- Rb3PmF6 [P21/c]: r²SCAN volume 21.6 Å³ per atom
- RbLiThO3 [Cmcm]: r²SCAN volume 17.4 Å³ per atom
- Cs2CeP2S7 [C2]: r²SCAN+rVV10 volume 29.5 Å³ per atom
- Ca3Ti2O7 [Imm2]: r²SCAN volume 12.1 Å³ per atom